Computed values

With r2SCAN, we obtain for trigonal IrPt₅ intermetallic (P-3m1) a V/N of 15.1 Å3/atom.
With r2SCAN, we obtain for monoclinic Cs₃Eu₄AgMo₈O₃₂ (C2) a V/N of 16.5 Å3/atom.
Calculations on Pd2Cu (Immm) with r2SCAN yield a V/N of 13.9 Å3/atom.
Calculations on rhombohedral platinum silicide (PtSi₆₄) (R-3m) with r2SCAN yield a V/N of 20.1 Å3/atom.